Formula & Case & Theory & Remark & Result \\
\hline
Gd-substituted wurtzite AlN (41.7% cation-site substitution) & 0 GPa, Al$_{28}$Gd$_{20}$N$_{48}$ quasirandom supercell, single configuration & LDA & - & static permittivity perpendicular to c (at fixed strain) 11.87; static permittivity along c (at fixed strain) 14.66 \\
isolated neutral Al–La atom pair & lowest-lying state found, measured from the free-atom dissociation limit & scalar-relativistic r²SCAN & not checked against measurements; r2SCAN's free La atom has a configuration that isn't the lowest in CCSD(T) & interaction energy (0.9 Å apart) 192.5 eV; interaction energy (1 Å apart) 133.8 eV; interaction energy (1.1 Å apart) 95.49 eV; interaction energy (1.2 Å apart) 67.95 eV; interaction energy (1.3 Å apart) 47.13 eV; interaction energy (1.4 Å apart) 31.79 eV \\
a single Co adatom at a B step (with a triangular microfacet) of Pt(111) & - & transition-state theory on PBEsol & the same calculation in r2SCAN+rVV10 missed its lab check on barriers & rate per path of hopping on the terrace (25 °C) 1.6e+08 s⁻¹; rate per path of hopping on the terrace (100 °C) 1.2e+09 s⁻¹; rate per path of hopping on the terrace (250 °C) 1.1e+10 s⁻¹; rate per path of hopping on the terrace (400 °C) 4e+10 s⁻¹ \\
unpassivated silicon (100) in the p(2×2) tilted-dimer structure & Cl atom (in Cl2Zr; bonded to Zr; one of 2 alike) of reacted ZrCl4 (split into Cl2Zr (on Si) and 2 × Cl (on Si)), adsorbed at an areal density of 0.85/nm² & HSE06 ΔSCF on r²SCAN+rVV10 geometries & its lab check passed, but had no case like this; other products may be lower & core-level Cl 2p3/2 binding energy (from the vacuum level of the adsorbate-free surface, calibrated to one measured line) 203.86 eV \\